Computed values

Pd2Zn5 (P4/mbm), (100) surface, 4.4 Å film
functional: MACE-MPA-0 (machine-learned potential)
surface energy σ: 0.98 J/m²